| Formula | Symmetry | Case | Theory | Result |
|---|---|---|---|---|
| GaAu₂Mn | Fm-3m, no. 225 | (110) surface plane, 6.7 Å film | PET-OMat-S (machine-learned potential) | surface energy per unit area 0.74 J/m² |
| fluorite-type RaF₂ | - | (110) surface plane, 11.2 Å film | r2SCAN | computed min. direct gap 5.998 eV |
| Ca₂PN₃ | Cmce, no. 64 | (001) surface plane, 5.6 Å film | r2SCAN | computed band gap 2.61 eV |
| Fe2Al3 | I4/mmm | (001) surface, 14.2 Å film | LDA | average DOS within approximately ±0.2 eV of the Fermi level 0.808 states/eV per atom; maximum atom-resolved spin moment 0.000 μ_B |
| Cu₂AgSbSe₄ | I-42m, no. 121 | Hg incorporated on the Ag sublattice, 1 in 4 | PBEsol | average DOS within approximately ±0.4 eV of the Fermi level 0.337 states/eV per atom |
| ilmenite-type TiSnO₃ | R-3, no. 148 | two-dimensional crystal, 2 layers | LDA | conduction band minimum below the vacuum level 3.50 eV |
| AlMn₂Mo | Fm-3m, no. 225 | neutral Mo antisite on the Mn site, 32-atom cell | PBEsol | average DOS within approximately ±0.4 eV of the Fermi level 0.851 states/eV per atom; spin polarization P close to the Fermi level -41.92 %; cell spin magnetic moment 8.748 μ_B; maximum atom-resolved spin moment 0.822 μ_B |
| GaCoRuZr | F-43m, no. 216 | - | PBEsol | V/N 14.2 A^3/atom |